Task: estimate the r2SCAN+rVV10 result for Mo(CO)6 adsorption on chlorinated monoclinic HfO2(-111) bearing 2.3 μ1-Cl and 6.9 μ2-Cl per nm² (coverage 0.76 per nm², intact).
Answer: E_def,surf 0.00 eV, E_def(adsorbate) 0.01 eV, interaction energy between the deformed adsorbate and the deformed surface -0.49 eV and nonlocal dispersion contribution to the adsorption energy -0.36 eV

Q: What does r2SCAN+rVV10 give for the band of the O-H stretch of hydrogen-bonded OH bonded to Si (2 modes per cell) at the reacting site before the step Hf-O-H* + SiH(NMe2)3 → Hf-O-SiH(NMe2)2* + HNMe2 (earlier: HfCl4 binds at O-H and loses Cl as HCl, then H2O replaces the grafted group's Cl with OH, releasing HCl (three times)) on α-cristobalite SiO2(101) with 4.9 single silanols per nm² (1.6 nm² cell) (remark: such values missed their lab check in r2SCAN+rVV10)?
A: The minimum harmonic wavenumber among the band's modes is 3331 cm-1, the harmonic wave number of the uppermost mode in the band is 3359 cm-1, the band position in the harmonic approximation with the electric vector perpendicular to the surface is 3355 cm-1 and the harmonic IR band position for light polarized parallel to the surface is 3336 cm-1.

Q: What does r2SCAN on HSE06 geometries give for a vanadium-for-aluminum substitution in wurtzite aluminium nitride in P6_3mc (charge -1, spin 3/2, about C1 symmetry, nucleus: V with 4 N at 2.06 to 2.11 Å, part of the defect and with the most spin) (remark: not checked against measurements; the sign means little, as η is near 1)?
A: The ⁵¹V nuclear quadrupole coupling constant (NQCC) is 5.48 MHz.

Q: What does LAK with a full core hole on r2SCAN geometries give for an O atom (of a hydroxyl; neighbours Ga at 1.98 Å (which has 4 O), Zn at 2.25 Å (5 O), In at 2.29 Å (6 O); H at 0.975 Å; 0.97 Å from the defect) at interstitial H (charge +1; as a hydroxyl; nearest metals Ga at 2.4 Å, Zn at 2.6 Å, Zn at 2.7 Å, In at 2.7 Å and Ga at 3.0 Å) in amorphous multicomponent oxide with In, Ga and Zn cations in a mole ratio of 2:1:3 (1 eV broadening, energy scale calibrated to ZnO's measured peak) (remark: not checked against measurements; a learned potential made the glass)?
A: The O K-edge XANES peak height (absolute cross section, peak 1 of 2) is 1.52 Mb and the O K-edge absorption cross section at the 2nd of 2 peaks is 1.04 Mb.

Q: What does DD-RSH-CAM give for interstitial Cu in luzonite Ga3AlAs4 in P-43m (an ordered alloy) (remark: the guest may have taken a host atom's site)?
A: The closest copper–arsenic distance, charge state -1 is 2.31 Å.

Q: What does HSE06 give for an N dangling bond (backed by three Ga) with S in place of the N near the interface of SiO2 on the polar faces of GaN (1.1 Å into the GaN from interface 2, the N face, (000-1), of GaN against SiO2) (remark: one site in one model; the defect moves or rebonds away from this site)?
A: The total spin magnetic moment (q = +2) is 0.00 μ_B, the d_min of the S atom (bond to O, q = +2) is 1.595 Å and the q_IAO(S), charge state +2 is 0.51 e.

Q: What does BEEF-vdW on rev-vdW-DF2 geometries give for an ordered monolayer of the amine C6H7N (R-NH2 → RNH2*, R = phenyl) on α-Al2O3 (surface orientation (1-102), no adsorbates) (2.74 molecules per nm², 2 per cell) (remark: this kind of calculation missed its lab check; such changes were mostly too negative)?
A: The WF shift vs. uncoated substrate (flat-band vacuum-level step) is -1.52 eV.

Task: estimate the r2SCAN ΔSCF on r2SCAN+rVV10 geometries result for a C atom (in C2H2F3O2; bonded to 3 F and C) of reacted CF3COOH (turned into C2H2F3O2 (with H from the slab, on Si)) on H–Si(111) (one Si–H bond per top-layer atom) (coverage 0.87 per nm²) (remark: other products may be lower).
Answer: C 1s BE (vs. E_vac of the adsorbate-free surface, one-point calibration to experiment) 297.03 eV

Q: What does HSE06 give for the (Y(Zr) + C(O)) complex in monoclinic zirconium(IV) oxide in P2_1/c (charge +2, spin 1/2, on the O site with 3 Zr at a mean 2.09 Å, about C1 symmetry, nucleus: O with 4 Zr at 2.13 to 2.32 Å, 2.59 Å from the atom with the most spin)?
A: The ¹⁷O A-tensor eigenvalue of smallest magnitude is -5.42 MHz, the ¹⁷O HFC principal value Aii (second largest in magnitude) is -5.63 MHz, the ¹⁷O A-tensor eigenvalue of largest magnitude is -12.3 MHz and the core-polarisation term of the isotropic ¹⁷O HFCC is 1.30 MHz.

Task: estimate the r²SCAN result for S on O's site next to a vacancy of Ga in β-Ga2O3 in C2/m (charge -3, on the Ga site with 4 O at 1.84 to 1.87 Å, the Ga site with 4 O at 1.84 to 1.87 Å, the Ga site with 4 O at 1.84 to 1.87 Å and the O site with 3 Ga at 1.84 to 1.94 Å, atom: S with 2 Ga at 2.23 Å and 1 O at 2.88 Å, part of the defect).
Answer: S Bader charge q (ground state) -0.98 e

Q: What does rev-vdW-DF2//r2SCAN+rVV10 give for the reaction Zr* + 4 F* + 3 Hdmae(g) → Zr vacancy + ZrF(dmae)3(g) + 3 HF(g) (dmae = 2-dimethylaminoethoxide) at a top Zr atom (originally bonded to 6 F; already out on the surface, 6.4 Å from its lattice site) on fluorinated (-111)-oriented slab of monoclinic ZrO2 with 18.0 × 10¹⁴ fluorine atoms per cm² (in a rebuilt form of the surface, 1.33 nm² cell) (remark: r2SCAN+rVV10 missed its lab check on which materials etch; the surface has many rebuilt forms, and lower ones may exist; the surface is metastable, as it has a lower form)?
A: The overall energy of reaction per atom etched is 2.25 eV.